DFT results

r2SCAN run on YCuSi2 [Cmcm], (001) surface finished: vacuum work function = 3.97 eV
r2SCAN run on Gd₂AgIn₃(110) [Pmm2, No. 25] finished: vacuum work function = 3.56 eV
r2SCAN run on Sm₂Ir₂Ga(112) [Immm, No. 71] finished: vacuum work function = 3.36 eV
r2SCAN run on Sc2Fe3Al [P63/mmc], (0001) surface finished: vacuum work function = 3.38 eV
r2SCAN run on Ca₂La₃Ge₃(0001) [P6₃/mcm, No. 193] finished: vacuum work function = 2.32 eV
r2SCAN run on L12 FePd₃(221) [Pm3̄m, No. 221] finished: vacuum work function = 4.65 eV
r2SCAN run on Co2CuGe2 [Pmma], (011) surface finished: vacuum work function = 4.76 eV
r2SCAN+rVV10 run on CrB-type nickel monoboride(130), without spin polarization finished: vacuum work function = 5.39 eV
r2SCAN run on Sc₂In₂S(101̄7) [R3̄m, No. 166] finished: vacuum work function = 3.71 eV
r2SCAN run on Pr₅Si₃(112) [I4/mcm, No. 140] finished: vacuum work function = 2.61 eV
PBEsol run on ZrTaN(110) [P4/nmm, No. 129] finished: vacuum work function = 3.85 eV
r2SCAN run on TiIn(110) [P4/mmm, No. 123] finished: vacuum work function = 4.15 eV
r2SCAN run on orthorhombic MnCoSi(112) finished: vacuum work function = 4.61 eV
PBEsol run on CaPtCu(013) [Imma, No. 74] finished: vacuum work function = 3.46 eV
r2SCAN run on Hf₂Fe₃Si(101̄2) [P6₃/mmc, No. 194] finished: vacuum work function = 3.56 eV
r2SCAN run on Ho₃TlN(110) [Pm3̄m, No. 221] finished: vacuum work function = 2.83 eV
r2SCAN+rVV10 run on tungsten tetraboride (WB₄) [P6₃/mmc, No. 194], (101̄1)-oriented surface finished: vacuum work function = 5.18 eV
r2SCAN run on WRh3 [P63/mmc], (30-31) surface finished: vacuum work function = 4.91 eV
r2SCAN run on HfGe(110) [Pnma, No. 62] finished: vacuum work function = 3.73 eV
r2SCAN run on Cu₈Au(101) [I4/mmm, No. 139] finished: vacuum work function = 4.46 eV
r2SCAN run on rubidium manganate (Rb₂MnO₄) [Pnma, No. 62], (010)-oriented surface finished: vacuum work function = 4.42 eV
r2SCAN run on CuRh₂Te₄(111) [Fd3̄m, No. 227] finished: vacuum work function = 4.67 eV
r2SCAN run on Co₃Si₂(101̄1) [P3̄m1, No. 164], without spin polarization finished: vacuum work function = 4.77 eV
r2SCAN run on W₂Mo(010) [Fmmm, No. 69] finished: vacuum work function = 4.77 eV
r2SCAN run on Pt5GeP [P4/mmm], (001) surface finished: vacuum work function = 5.70 eV
r2SCAN run on TiCoSi(210) [Pnma, No. 62] finished: vacuum work function = 4.61 eV
r2SCAN run on Zr₆N(101̄9) [P3̄m1, No. 164] finished: vacuum work function = 3.35 eV
r2SCAN run on ErNiIr [Imma], (103) surface, no spin finished: vacuum work function = 3.86 eV
r2SCAN run on ScMo₂O₆(111̄) [P2₁/c, No. 14] finished: vacuum work function = 4.58 eV
r2SCAN+rVV10 run on Nb₃W(211) [Fm3̄m, No. 225] finished: vacuum work function = 3.92 eV
r2SCAN run on Hf₂Ti₂N₃(001) [C2/m, No. 12] finished: vacuum work function = 3.48 eV
r2SCAN run on Ti₂Al(110) [I4/mcm, No. 140] finished: vacuum work function = 2.75 eV